crystal & space group & functional & result \\
\hline
monoclinic Fe$_{3}$(HPO$_{4}$)$_{2}$(OH)$_{5}$·2H$_{2}$O & Cm, No. 8 & r²SCAN+U+rVV10 & volume per atom 8.6 Å3/atom \\
rhombohedral LaAc$_{3}$Fe$_{4}$O$_{12}$ & R$\bar{3}$c, No. 167 & r²SCAN linear response, Monte Carlo & Néel temperature from linear-response theory 697 K \\